Compound & Symmetry & Case & Functional & Remark & Result \\
\hline
reaction CoH(PF$_3$)$_4$* → CoH(PF$_3$)$_3$* + PF$_3$* on the Co/Si termination of CoSi(100) precovered by H at 10.2 per nm² & - & 1.56 nm² of surface per periodic cell & harmonic transition-state theory on r²SCAN+rVV10//rev-vdW-DF2 & the same calculation in rev-vdW-DF2 missed its lab check on clean surfaces' barriers; only an estimate, as no saddle converged; the slab's lower magnetic state isn't used; may be too fast, as any rise to the separated fragments isn't counted & log10(k$_f$/s⁻¹) at 200 °C -11.1; log10(k$_f$/s⁻¹) at 300 °C -7.2; log10(k$_f$/s⁻¹) at 400 °C -4.5; common logarithm of the reaction probability per surface collision from the gas phase at 300 °C, layer blocking not included -19.6 \\
Ag & Fm-3m & interstitial C, most stable site, C next to 6 Ag, C taken from CH4 with release of H2 & r2SCAN & this method missed its lab check on heats of solution & dissolution energy neglecting zero-point vibrations 5.47 eV; ZPE-corrected solution energy 4.88 eV \\
wurtzite GaN & P63mc & Fe on Ga's site next to Li on Ga's site, charge -1, spin 3, about Cs symmetry, nucleus: Ga with 4 N at 1.93 to 1.95 Å, 3.19 Å from the atom with the most spin, mean of 2 alike & HSE06 & a state with opposed spins is lower; not HSE06's ground state; the isotropic part lacks core polarization & isotropic hf interaction constant a of ⁶⁹Ga -11.1 MHz; Ga-69 dipolar hyperfine constant A$_{dip}$ (A∥ = A$_{iso}$ + 2A_dip) 0.65 MHz \\
clean Al(111) & - & C atom (bonded to 3 H and N; one of 4 alike) of intact adsorbed SiMe2(NMe2)2, adsorption density 0.91 nm⁻² & RPBE ΔSCF on r²SCAN+rVV10 geometries & its lab check passed, but had no case like this; the hole is probably overscreened in this small cell & C 1s binding energy (referenced to the Fermi level, calibrated to one measured line) 286.35 eV \\
In-Ga-Zn oxide (amorphous, 2:1:3 metal atomic ratio) & - & O atom (bonded to 1 In, 1 Ga and 1 Zn; 2.81 Å from the defect) at interstitial H (charge -1; as H on metal; nearest metals Ga at 1.6 Å, In at 2.1 Å, In at 2.9 Å, Zn at 3.4 Å and Ga at 3.7 Å) & LAK on r²SCAN geometries & such values missed their lab check; a learned potential made the glass; usually not the lowest form at this charge; includes a lasting rearrangement of the glass & C_Q (e²qQ/h) of ¹⁷O 4.50 MHz \\
reaction Cu(CH3N(CH3)CH2C(CH3)O)(dmap)* → Cu(dmap)* + CH3N(CH3)CH2C(CH3)O* on Al/Cu-terminated θ-CuAl2(101) & - & dmap: 1-dimethylamino-2-propoxide & harmonic transition-state theory on RPBE//rev-vdW-DF2 & - & 300 °C reverse rate constant per site at unit coverages, log10(k/s⁻¹) -0.3 \\
the aqueous cleavage of the Ti-O bond of Ti(OH)3-OTi(OH)3 (a cluster model of TiO2) by HF with H3O⁺ & - & 3 further explicit waters, etchant at 1 mol/L, its parts already together, a path on which the metal first binds the new group & r²SCAN-D4/SMD//B3LYP-D4 & this method missed its lab check; rough, as its top isn't a saddle; the metal has fewer neighbors than in many solids, so may react far more easily than its film; the metal may hold too few waters; ωB97M-V's barriers on metals are below measured ones; forms with a further bridge, which can be much lower, were left out & ΔG‡(25 °C, largest rise from reactants or any earlier minimum) 65.6 kJ/mol; decadic logarithm of the Eyring–Polanyi rate per bond in s⁻¹ at 25 °C with the pre-formed etchant complex at 1 mol dm⁻³ 1.3 \\
reaction AlH3(N(CH3)3)* → AlH2(N(CH3)3)* + H* on Ir(111) precovered with 3.1 acac per nm² & - & 1.61 nm² cell, acac: acetylacetonate & optB88-vdW//rev-vdW-DF2 & the same calculation in rev-vdW-DF2 missed its lab check on clean surfaces' barriers; the layer has a lower arrangement that the search missed; the layer rearranges into a higher form than its reference, and a lower one may exist; the search may have missed a lower arrangement of the layer; any barrier to entering the layer is left out & TS energy vs. gas-phase reactant -3.04 eV \\
the reaction N2O* → NO* + N* on Rh(111) precovered with 3.0 PF3 per nm² & - & 1.01 nm² cell & harmonic transition-state theory on r²SCAN+rVV10//rev-vdW-DF2 & the same calculation in rev-vdW-DF2 missed its lab check on clean surfaces' barriers; the saddle is mainly another motion than the bond's breaking; the slab's lower magnetic state isn't used & log10(k$_f$/s⁻¹) at 200 °C 10.5; log10(k$_f$/s⁻¹) at 300 °C 10.7; log10(k$_f$/s⁻¹) at 400 °C 10.9; 300 °C reverse rate constant per site at unit coverages, log10(k/s⁻¹) -6.8; common logarithm of the reaction probability per surface collision from the gas phase at 300 °C, layer blocking not included -0.1 \\
Ta & #229 & gold replacing tantalum at the pure edge (1/2)⟨111⟩ dislocation, slip vector 1/2⟨111⟩ on (110), line sense along ⟨112⟩, one defect per 8.0 Å of dislocation length & PBEsol & the same calculation in r2SCAN missed its lab check & segregation energy to the dislocation, sign chosen so that positive means attraction 0.13 eV \\
MgO(100) slab, bare before O was replaced by 2 F at 2.8 per nm² & - & recoil ejection of F from the surface, single trajectory, F bonded to 4 Mg atoms of the slab and 2.01 Å lower than the highest atom, given 17.41 eV of kinetic energy along the outward normal, 1.41 nm² supercell, T = 0 K & r²SCAN molecular dynamics & - & force on F at 4.09 fs (positive back toward the surface) 3.61 eV/Å; force on F at 8.42 fs (positive back toward the surface) 7.11 eV/Å; force on F at 12.45 fs (positive back toward the surface) 6.79 eV/Å; force on F at 17.79 fs (positive back toward the surface) 3.09 eV/Å; force on F at 24.25 fs (positive back toward the surface) 2.20 eV/Å; force on F at 29.97 fs (positive back toward the surface) 1.98 eV/Å \\
amorphous In-Ga mixed oxide with a molar In-to-Ga ratio of 1:5 & - & O atom (bonded to 1 In and 2 Ga at 1.82 to 2.18 Å), no defects, quench #6 & r²SCAN with semicore states & such values missed their lab check; a learned potential made the glass & C_Q (e²qQ/h) of ¹⁷O 5.41 MHz \\
MoSi$_2$ & #139 & suspended (110)-oriented film, 2.94 nm in thickness,, 13 layers of atoms, upper face decorated with ordered hydrogen adatoms (5.6 nm⁻²), J ∥ [1$\bar{1}$$\bar{1}$], T = 300 K & RPBE on rescaled r²SCAN geometries & not checked against measurements & ballistic conductance per unit width G/W 8.11 G₀/nm; G$_{ballistic}$/A 0.212 ×10¹⁵ S/m²; ballistic conductance per area normalized to the bulk value 1.46; conductivity relative to bulk at the same constant relaxation time 1.00; ballistic conductance relative to the clean film along the same crystal direction 0.953 \\
In-Ga-Zn oxide (amorphous, 2:3:1 metal atomic ratio) & - & O atom (neighbours Ga at 1.82 Å (which has 4 O), Zn at 1.94 Å (4 O), In at 2.13 Å (5 O)), sample 5, generated by quenching, no defect introduced, smeared by 1 eV, energy axis anchored to the peak position measured for ZnO & r²SCAN with half a core hole & such values missed their lab check; a learned potential made the glass & X-ray absorption onset E$_{onset}$ at the O K edge (0.25 Mb criterion) 532.06 eV; absorption-weighted mean photon energy ⟨E⟩ at the O K edge from 528 to 548 eV 538.84 eV; energy position of peak 1 of 2 in the O K-edge X-ray absorption near-edge structure 533.9 eV; O K-edge XAS peak position (peak 2 of 2) 536.8 eV \\
clean Pt(111) & - & ordered monolayer of the phosphonic acid C2H7O3P (R-PO(OH)2 → RPO3H* + ½ H2, R = ethyl) & optB88-vdW on rev-vdW-DF2 geometries & not checked against measurements; a small difference, which magnifies errors & incremental reaction energy per added molecule (3.75 → 4.28 nm⁻², negative if exothermic) -0.7 eV \\
fluorine diffusion along the CSL heterointerface of Rh(111) and N-terminated TaN(0001) in the WC structure & - & surface cell ratio 16:13, misorientation 13.9°, ε1 = 1.5% and ε2 = 1.5% in TaN & r2SCAN & this method missed its lab check; an idealized interface; some host atoms leave their sites in the lowest form; the defect probably lies lower away from the interface & solute segregation energy from the preferred site in bulk rhodium (negative for binding) -1.90 eV \\